Calculated properties

crystal, space group, functional, result
Fr2Fe3S4, Ibam, r2SCAN+rVV10, mean Bader charge (Fr) 0.80 e; mean Bader charge (Fe) 0.97 e; mean Bader charge (S) -1.13 e
Cs3Na2HgF9, P-3m1, DFT-r2SCAN, mean Bader charge (Cs) 0.92 e; mean Bader charge (Na) 0.90 e; mean Bader charge (Hg) 1.71 e; mean Bader charge (F) -0.70 e
ZrNbB4, Immm, DFT-r2SCAN, mean Bader charge (Zr) 1.67 e; mean Bader charge (Nb) 1.36 e; mean Bader charge (B) -0.76 e
SrNiPuO6, C2/c, r2SCAN+U, mean Bader charge (Sr) 1.71 e; mean Bader charge (Ni) 1.46 e; mean Bader charge (Pu) 2.74 e; mean Bader charge (O) -0.99 e
AgZnAl2, P2/m, DFT-r2SCAN, mean Bader charge (Ag) -0.99 e; mean Bader charge (Zn) -0.46 e; mean Bader charge (Al) 0.73 e
Ba2RhPt4Sb3, P-4m2, DFT-r2SCAN, mean Bader charge (Ba) 1.31 e; mean Bader charge (Rh) -0.11 e; mean Bader charge (Pt) -0.90 e; mean Bader charge (Sb) 0.36 e
YIrAl5, P4/mmm, DFT-r2SCAN, mean Bader charge (Y) 1.34 e; mean Bader charge (Ir) -5.18 e; mean Bader charge (Al) 0.77 e
Sr2Pt4ZnSb3, P-4m2, DFT-r2SCAN, mean Bader charge (Sr) 1.45 e; mean Bader charge (Pt) -1.08 e; mean Bader charge (Zn) 0.42 e; mean Bader charge (Sb) 0.34 e
Y11Co4In9, Cmmm, DFT-r2SCAN, mean Bader charge (Y) 1.46 e; mean Bader charge (Co) -1.32 e; mean Bader charge (In) -1.20 e
Nb2Ni2Zn, P4/mbm, DFT-r2SCAN, mean Bader charge (Nb) 1.14 e; mean Bader charge (Ni) -1.04 e; mean Bader charge (Zn) -0.20 e
Cs2AgCuBr4, Fddd, r2SCAN+rVV10, mean Bader charge (Cs) 0.85 e; mean Bader charge (Ag) 0.40 e; mean Bader charge (Cu) 0.51 e; mean Bader charge (Br) -0.65 e
Hf3Ir2CuAl3, P-62m, DFT-r2SCAN, mean Bader charge (Hf) 1.68 e; mean Bader charge (Ir) -3.10 e; mean Bader charge (Cu) -2.66 e; mean Bader charge (Al) 1.28 e
GaMo4Se4S4, F-43m, DFT-r2SCAN, mean Bader charge (Ga) 1.07 e; mean Bader charge (Mo) 1.20 e; mean Bader charge (Se) -0.75 e; mean Bader charge (S) -0.72 e
NaNpO3, Cc, r2SCAN+U, mean Bader charge (Na) 0.89 e; mean Bader charge (Np) 2.70 e; mean Bader charge (O) -1.20 e
Pd5Au5In2, C2/m, DFT-r2SCAN, mean Bader charge (Pd) -0.14 e; mean Bader charge (Au) -0.23 e; mean Bader charge (In) 0.93 e
Tl2SnF4, P21/m, DFT-r2SCAN, mean Bader charge (Tl) 0.85 e; mean Bader charge (Sn) 1.53 e; mean Bader charge (F) -0.80 e